Task: estimate the PBEsol on HSE06 geometries result for Au on Si's site in 3C-SiC (space group F-43m) (3C polytype, charge -2, spin 1/2, about Cs symmetry, nucleus: C with 3 Si at 1.82 to 1.84 Å and 1 Au at 2.14 Å, with the most spin).
Answer: A_iso(¹³C) 15.4 MHz, dipolar ¹³C hyperfine coupling constant T (A∥ = a_iso + 2T) 19.1 MHz and spin density integrated over the atom's Voronoi cell 0.203 electrons

Q: What does HSE06 give for substitutional Os (OsC) in cubic diamond (carbon) (charge +1, spin 1/2, about D2d symmetry, nucleus: C with 4 C at 1.51 to 1.56 Å, 2.59 Å from the atom with the most spin, mean of 8 alike)?
A: The A_iso(¹³C) is 8.60 MHz, the dipolar ¹³C hyperfine coupling constant T (A∥ = a_iso + 2T) is 1.56 MHz, the spin density integrated over the atom's Voronoi cell is 0.008 electrons, the atomic s spin population ρ_s (PAW sphere) is 0.001 electrons and the PAW-sphere p spin population of the atom is 0.004 electrons.